{"formula": "SnGeO2S2", "sg": "Cmmm, no. 65", "xc": "SevenNet-0 (machine-learned potential)", "V/N [Å³/atom]": 16.2}
{"formula": "RuNiGe2", "sg": "P4/mmm, no. 123", "xc": "PBEsol", "formation energy per atom [eV atom⁻¹]": -0.19}
{"formula": "FeCo3", "sg": "Pmm2, no. 25", "case": "+0.5% (001) biaxial strain", "xc": "rev-vdW-DF2", "calculated band gap E_g [eV]": 0.00}
{"formula": "Ge2SiN4", "sg": "Cc, no. 9", "case": "-1.5% (001) biaxial strain", "xc": "PBEsol", "lattice parameter a [Å]": 6.654, "cell parameter along the b axis [Å]": 9.345, "length of lattice vector c [Å]": 5.819, "volumetric mass density [g/cm^3]": 5.127, "mean NN distance [Å]": 1.779, "shortest Si nearest-neighbour distance [Å]": 1.735}
{"formula": "Y2ScInN4", "sg": "C2/m, no. 12", "xc": "RPBE", "calculated minimum direct energy gap [eV]": 1.492}
{"formula": "AuCuCd2Pb2", "sg": "F222, no. 22", "xc": "PBE", "remark": "doubtful: the k-mesh, or the interpolation on it, may be too coarse", "lattice parameter a [Å]": 5.360, "cell parameter along the b axis [Å]": 10.11, "length of lattice vector c [Å]": 10.20}
{"formula": "Sr3V2O7", "sg": "I4/mmm, no. 139", "case": "in the Sr3Hf2O7 lattice", "xc": "PBE", "density of states N(E) averaged over approximately E_F ± 0.4 eV [states/eV per atom]": 0.357, "spin polarisation near the Fermi level [%]": 89.65, "maximum atom-resolved spin moment [Bohr magnetons]": 0.977}
{"formula": "Sn2SiGe3", "sg": "Cm", "xc": "PBEsol", "formation energy per atom [eV atom⁻¹]": 0.08}
{"formula": "monoclinic HfMo2O8", "sg": "C2/c, no. 15", "case": "+2% (001) biaxial strain", "xc": "PBEsol", "calculated band gap E_g [eV]": 2.87}
{"formula": "MgCu5O6", "sg": "P3m1, no. 156", "xc": "BLYP", "density of states N(E) averaged over approximately E_F ± 0.4 eV [states/eV per atom]": 0.968, "maximum atom-resolved spin moment [Bohr magnetons]": 0.048}
{"formula": "In2GaAlN4", "sg": "I-4", "xc": "PET-OMAD-S (machine-learned potential)", "V/N [Å³/atom]": 13.0}
{"formula": "B2 ZrRu", "sg": "Pm-3m", "case": "at 5 GPa", "xc": "RPBE", "calculated band gap E_g [eV]": 0.00}
{"formula": "In2O3", "sg": "R-3, no. 148", "case": "[0001]–[11-20] shear strain: +3.6%", "xc": "BLYP+D3(BJ)", "strain energy E_s [meV atom⁻¹]": 2.519, "shear stress component [GPa]": 1.577}
{"formula": "Ti2AgAl", "sg": "P4/mmm", "xc": "LDA", "density of states N(E) averaged over approximately E_F ± 0.2 eV [states/eV per atom]": 1.113, "mean Fermi speed [10⁵ m/s]": 2.720}
{"formula": "GeBi2STe3", "case": "2D slab, in-plane uniaxial ε = +1.5%, ⊥ shortest lattice translation", "xc": "LAK", "remark": "doubtful", "ionization energy [eV]": 5.32}
{"formula": "Zn2SeTe", "sg": "P3m1", "xc": "LDA", "electron effective mass [m_0]": 0.08}
{"formula": "LiAlTe2", "sg": "R3m, no. 160", "xc": "PET-OMat-S (machine-learned potential)", "bulk modulus K [GPa]": 26}
{"formula": "YVZr2", "sg": "P3m1", "case": "on the lattice of YHfZr2", "xc": "PBE", "net spin moment [μB/atom]": 0.42}
{"formula": "GaAl3Sb4", "sg": "R3m, no. 160", "case": "ε_biax = +1.5% in the (0001) plane, all other strains zero", "xc": "PET-OMat-S (machine-learned potential)", "strain energy E_s [meV atom⁻¹]": 4.873, "average in-plane normal stress (+ tensile, − compressive) [GPa]": 1.646}
{"formula": "SrZnF4", "sg": "Cmc21", "xc": "PBEsol", "electron effective mass [m_0]": 0.53}
{"formula": "ZnSnO2", "sg": "P4mm, no. 99", "xc": "PBE+D2", "calculated band gap E_g [eV]": 1.49}
{"formula": "GeSi5N8", "sg": "I-4", "xc": "PBE", "remark": "doubtful: it includes the strain energy of another functional's geometry", "formation energy per atom [eV atom⁻¹]": -0.86}
{"formula": "WMoS2Se2", "sg": "P-6m2, no. 187", "case": "ε_biax = +3% in the (0001) plane, all other strains zero", "xc": "GFN1-xTB (tight binding)", "remark": "doubtful: it relaxed to a cell whose proportions differ from the given one's by over 8%", "strain energy E_s [meV atom⁻¹]": 19.07, "average in-plane normal stress (+ tensile, − compressive) [GPa]": 5.307}
{"formula": "ThB12", "sg": "Fm-3m, no. 225", "case": "at 5 gigapascals", "xc": "SevenNet-l3i5 (machine-learned potential)", "minimum optical phonon frequency ω_min at the Γ point (imaginary modes negative) [cm-1]": 159.7}